Calculated properties

- O6 Sr2 Ti1 Zr1 in #225, uniaxially strained by -1% along [001]: r2SCAN meta-GGA strain energy per atom 1.381 meV atom⁻¹, uniaxial tensile stress (negative in compression) -3.212 GPa
- FeSi-type RuSi in P213, -2.25% biaxial strain in the (001) plane, other dimensions held: DFT (PBE) strain energy per atom 21.88 meV atom⁻¹, ⟨σ_∥⟩ (tension positive) -11.97 GPa
- Ga1 In2 N5 Sc2 in #8, shear strain of +3% between the [100] and [010] directions: MACE-MPA-0 (machine-learned potential) strain energy per atom 2.251 meV atom⁻¹, shear stress σ_s 1.987 GPa
- Al4 As2 In3 P5 in #8, shear strain of +3.6% between the [001] and [010] directions: DFT (PBE) strain energy per atom 4.398 meV atom⁻¹, shear stress σ_s 1.645 GPa
- Ba1 Hf1 O6 Pb1 Zr1 in #47, (001) in-plane biaxial strain of +1.5%: DFT (PBEsol) strain energy per atom 5.891 meV atom⁻¹, ⟨σ_∥⟩ (tension positive) 4.469 GPa
- Mo1 Si6 W2 in #21, (001) in-plane biaxial strain of +1%: DFT (PBE) strain energy per atom 3.245 meV atom⁻¹, ⟨σ_∥⟩ (tension positive) 3.816 GPa
- Ba2 O6 Ti1 Zr1 in #123, (110) in-plane biaxial strain of -0.5%: PET-OMAD-S (machine-learned potential) strain energy per atom 0.714 meV atom⁻¹, ⟨σ_∥⟩ (tension positive) -1.709 GPa
- ordered GeTe₀.₂₅Se₀.₇₅ in #160, uniaxially strained by +2.4% along [0001]: PET-MAD-S 1.6 (machine-learned potential) (remark: doubtful: it relaxed to a cell whose proportions differ from the given one's by over 8%) strain energy per atom 0.494 meV atom⁻¹, uniaxial tensile stress (negative in compression) 0.210 GPa